{"compound": "subsurface interstitial N under the Si/Ti-terminated Ti5Si3(0001) surface", "system": "the most weakly bound atom of an adsorbed layer of 10.4 N atoms/nm² (5 per cell), with the others left on the surface, most stable site up to 2.15 Å deep", "method": "r2SCAN+rVV10 on rescaled rev-vdW-DF2 geometries", "remark": "the same calculation in rev-vdW-DF2 missed its lab check on pure metals; the slab may have a lower magnetic state; metastable, as a structure with one of the layer's atoms under the surface lies lower; reference state: metastable, as a structure with one of the layer's atoms under the surface lies lower", "ΔE vs. N(ads) [eV]": -3.37}
{"compound": "subsurface interstitial N under the Mo(100) surface", "system": "1.3 N atoms/nm², most stable site up to 2.15 Å deep", "method": "BEEF-vdW on rescaled rev-vdW-DF2 geometries", "remark": "the same calculation in rev-vdW-DF2 missed its lab check on pure metals; run without spin, though it may be magnetic; reference state: run without spin, though it may be magnetic", "ΔE vs. N(ads) [eV]": 2.10}